Simulation summary

orthorhombic tungsten diphosphide
functional: isotropic Eliashberg theory in PBEsol
isotropic Eliashberg T_c: 0.0 K

CsCl-type MgAg
functional: r2SCAN
theoretical density: 6.09 g/cm³
energy above the convex hull of competing phases: -29 meV atom⁻¹
cohesive energy: 2.50 eV per atom
DOS at the Fermi level: 0.27 per eV per atom
measured: density 6.089 g/cm³ (beta', single crystal, 150 K)